Simulation summary

formula & method & singlet-to-triplet excitation energy of the inserting species [kJ/mol] \\
\hline
insertion SiHF + H3C–SiH3 → H3C–SiHF–SiH3 & MP2 (PySCF) & 146.61 \\
the insertion of In(CH3) into H3Si-SiH3 & CCSD(T) (Psi4, basis: cc-pV(T+d)Z) & 189.75 \\